Simulation summary

Calculations on a neutral Ti vacancy in rutile TiO2 in P42/mnm (24-atom cell) with DFT-PBEsol (remark: doubtful: the moment doesn't fit the electron count, so bands are partly filled on this k-mesh) yield a net spin moment of the cell of 3.741 μB and a largest spin moment on one atom of 0.671 μB.

With HSE03, we obtain for a Ta atom occupying a W lattice site in ordered W$_{0.5}$Mo$_{0.5}$O$_3$ in P4cc, #103 (sublattice concentration 1/4) (remark: doubtful) a net spin moment of the cell of 0.004 μB and a largest spin moment on one atom of 0.001 μB.

With r2SCAN+rVV10, we obtain for a Sr atom occupying an Y lattice site in lanthanum yttrium oxide (LaYO$_3$) in R32, #155 (sublattice concentration 1/6) a net spin moment of the cell of 1 μB and a largest spin moment on one atom of 0.143 μB.

With DFT-r2SCAN, we obtain for a neutral P vacancy in boron subphosphide (B$_6$P) in R$\bar{3}$m, #166 (supercell of 28 atoms) a net spin moment of the cell of 1 μB and a largest spin moment on one atom of 0.271 μB.

Calculations on a neutral H interstitial in GeC7 in P-43m (64-atom cell) with DFT-PBE yield a net spin moment of the cell of 1 μB and a largest spin moment on one atom of 0.245 μB.

Calculations on a C atom occupying a N lattice site (next to 4 Hf and 2 Ti) in Hf$_2$N$_5$Ti$_2$V in I4mm, #107 (with 20% carbon) with DFT-PBE (remark: doubtful) yield a net spin moment of the cell of 1.2 μB and a largest spin moment on one atom of 1.097 μB.

With PBE+D3, we obtain for a neutral Zn vacancy (site 1 of 2) in Mg2Zn3O5 in I-4m2 (50-atom cell) a net spin moment of the cell of 2 μB and a largest spin moment on one atom of 0.309 μB.

With revTPSS, we obtain for a Si atom occupying an Al lattice site (site 1 of 2) in ordered Sc$_{0.25}$Al$_{0.75}$N in Pmm2, #25 (with 16.7% silicon) (remark: doubtful) a net spin moment of the cell of 0.001 μB and a largest spin moment on one atom of 0.000 μB.

Calculations on an Al atom occupying a Sn lattice site in zinc metastannate (ZnSnO$_3$) in P$\bar{1}$, #2 (sublattice concentration 1/6) with DFT-PBE yield a net spin moment of the cell of 1 μB and a largest spin moment on one atom of 0.284 μB.

With DFT-PBE, we obtain for an Al atom occupying a Si lattice site in ordered Ge$_{1.5}$Si$_{1.5}$N$_4$ in P$\bar{6}$, #174 (sublattice concentration 1/6) (remark: doubtful: the moment doesn't fit the electron count, so bands are partly filled on this k-mesh) a net spin moment of the cell of 0.778 μB and a largest spin moment on one atom of 0.124 μB.

With DFT-PBE, we obtain for a Co atom occupying a Si lattice site in ordered Si$_{0.5}$Sn$_{0.5}$ in R$\bar{3}$m, #166 (sublattice concentration 1/14) a net spin moment of the cell of 1 μB and a largest spin moment on one atom of 0.821 μB.

With DFT-PBE, we obtain for neutral F at an interstitial site in silicon dioxide (SiO$_2$) in P1, #1 (supercell of 24 atoms) a net spin moment of the cell of 1 μB and a largest spin moment on one atom of 0.660 μB.